Computed values

compound & case & functional & remark & result \\
\hline
clean TiN(100) surface & reaction [C2H6N]* + Ru(PhEt)(Et-chd) → [C2H6N]Ru(PhEt)* + Et-chd (Ru(PhEt)(Et-chd) = (1-ethyl-1,4-cyclohexadiene)(ethylbenzene)ruthenium) at a full inhibitor layer of bis(dimethylamino)dimethylsilane (bound by SiMe2(NMe2)2 → SiC4H12N* + C2H6N*; 1.1 per nm²), less one molecule per cell,, 1.78 nm² cell & r2SCAN+rVV10 & not checked against measurements & reaction energy (from the separated reactants to the separated products) -0.21 eV \\
RhO₂(a) → RhO(a) + O(a) on the Rh(211) facet & - & RPBE//rev-vdW-DF2 & this method puts whole depositions too far uphill & reaction energy (each species adsorbed separately) -0.41 eV \\
CH₂CH* → CH₂C* + H* on the Ni/Si-terminated NiSi(010) surface (lattice parameters b < a < c) & - & optB88-vdW//rev-vdW-DF2 & not checked against measurements & reaction energy (each species adsorbed separately) -0.11 eV \\
OH-terminated amorphous Al₂O₃ (7.2 OH nm⁻²) & reaction Mo(CO)6 → Mo(CO)5* + CO at a full inhibitor layer of trichloro(propyl)silane (bound by Si(nPr)Cl3 + H* → SiC3H7Cl2* + HCl; 2.7 per nm²), less one molecule per cell,, 1.11 nm² cell & ωB97M-V//r2SCAN+rVV10 & not checked against measurements; one patch of a glass that a learned potential made; the slab has a lower form & reaction energy (from the separated reactants to the adsorbed products) -0.08 eV \\
CH₂CHCH(a) → CH₂CHC(a) + H(a) on the Ru(0001) facet & - & optB88-vdW//rev-vdW-DF2 & not checked against measurements & reaction energy (each species adsorbed separately) -0.33 eV \\
dissociation of adsorbed CH₂CH into adsorbed C₂H₂ and an adsorbed H atom on Si-terminated IrSi(011) (axes b < a < c) & - & r2SCAN+rVV10//rev-vdW-DF2 & not checked against measurements & reaction energy (each species adsorbed separately) 0.09 eV \\
clean (110) surface of tungsten & reaction [CH2O]* + Mo(cht)(CO)3 → [CH2O]Mo(cht)(CO)2* + CO (Mo(cht)(CO)3 = tricarbonyl(cycloheptatriene)molybdenum) at a full inhibitor layer of trimethoxy(propyl)silane (bound by Si(nPr)(OMe)3 → SiC5H13O2* + CH2O* + ½ H2; 2.0 per nm²), 1.48 nm² cell & optB88-vdW//r2SCAN+rVV10 & not checked against measurements & reaction energy (from the separated reactants to the adsorbed products) 0.90 eV \\
reaction Ni(acac)* + O* → Ni* + CH3C(O)2CHC(CH3)O* on Ni(111) & acac: acetylacetonate & r2SCAN+rVV10//rev-vdW-DF2 & this method puts whole depositions too far uphill & reaction energy (each species adsorbed separately) 1.10 eV \\
the reaction cyclo[CH(O)CHCHCHCHCH]* + O* → cyclo[CCHCHCH(O)CHCH]* + OH* on Mo(110) & - & r2SCAN+rVV10//rev-vdW-DF2 & not checked against measurements & reaction energy (each species adsorbed separately) 1.21 eV \\
OH-terminated amorphous SiO₂ (4.1 OH nm⁻²) & reaction O-H* + SiH2I2 → O-SiHI2* + H2, 1.45 nm² cell & optB88-vdW//r2SCAN+rVV10 & not checked against measurements; one patch of a glass that a learned potential made; the slab has a lower form & reaction energy (from the separated reactants to the adsorbed products) -1.29 eV; reaction energy (from the separated reactants to the separated products) -1.22 eV; desorption energy of the gaseous product 0.07 eV \\
the reaction AlH(CH3)2* + TiBr4* → AlH(CH3)2Br* + TiBr3* on Al-terminated Al3Ti(110) & - & r2SCAN+rVV10//rev-vdW-DF2 & this method puts whole depositions too far uphill; may include the slab's own magnetism; the program warned about an electronic state & reaction energy (each species adsorbed separately) 0.08 eV \\
H-terminated GaN(0001) & reaction H* + H* → H2(g) (recombinative desorption) at two neighbouring top atoms (Al-H and Ga-H), H on three top atoms in four, 1.05 nm² cell & r2SCAN+rVV10 & not checked against measurements & reaction energy (to the separated products) 2.35 eV; reaction energy (to the adsorbed products, before desorption) 2.03 eV; desorption energy of the gaseous product 0.32 eV \\
reaction TiCl4* + SiH3* → TiCl3* + SiH3Cl* on Si-terminated TiSi(210) (axes b < c < a) & - & RPBE//rev-vdW-DF2 & this method puts whole depositions too far uphill & reaction energy (each species adsorbed separately) 0.02 eV \\
CH₃C(O)NC(ads) → CH₃CO(ads) + CN(ads) on Ir(111) & - & rev-vdW-DF2 & not checked against measurements & reaction energy (each species adsorbed separately) 0.36 eV \\
CH₃NH* → CH₃* + NH* on hex. MoSi₂(101̄1) (Si-term.) & - & r2SCAN+rVV10//rev-vdW-DF2 & not checked against measurements & reaction energy (each species adsorbed separately) -0.37 eV \\
SiIN(C(CH₃)(NCH₃))(CH₃)* → SiN(C(CH₃)(NCH₃))(CH₃)* + I* on the Si-terminated CoSi₂(111) surface & - & r2SCAN+rVV10//rev-vdW-DF2 & not checked against measurements & reaction energy (each species adsorbed separately) -0.62 eV \\